DFT results

Within r2SCAN+U, Ni3VO5 (P21/m) is found to have a total magnetic moment per atom of 0.00 μ_B/atom.
Within r2SCAN+rVV10, NiAs-type RhBi is found to have a total magnetic moment per atom of 0.00 μ_B/atom.
Within DFT-r2SCAN, BeH(BH4) (I-4) is found to have a total magnetic moment per atom of 0.00 μ_B/atom.
Within r2SCAN+U, ScV2O6 (Cm) (remark: the magnetic order is undecided) is found to have a total magnetic moment per atom of 0.11 μ_B/atom.
Ca2WAl (Pmma) was studied in DFT-r2SCAN (remark: the magnetic order is undecided), where its total magnetic moment per atom equals 0.01 μ_B/atom.
LiY (P21/m) was studied in DFT-r2SCAN (remark: the magnetic order is undecided), where its total magnetic moment per atom equals 0.14 μ_B/atom.
KVH3 (Pm-3m) was studied in r2SCAN+rVV10, where its total magnetic moment per atom equals 0.00 μ_B/atom.
Within HSE06+D3, Ge5Se4S (Pnma) is found to have a total magnetic moment per atom of 0.00 μ_B/atom.